Crystal	Symmetry	Functional	Result
NiBiTe	P3m1, trigonal	r2SCAN+rVV10	mean net atomic charge of Bi from Bader analysis 0.38 e; mean net atomic charge of Ni from Bader analysis -0.17 e; mean net atomic charge of Te from Bader analysis -0.22 e
C15H13Cl3LuN3O	P-1, triclinic	r2SCAN+rVV10	mean net atomic charge of N from Bader analysis -1.35 e; mean net atomic charge of H from Bader analysis 0.18 e; mean net atomic charge of Lu from Bader analysis 2.18 e; mean net atomic charge of C from Bader analysis 0.20 e; mean net atomic charge of O from Bader analysis -1.26 e; mean net atomic charge of Cl from Bader analysis -0.75 e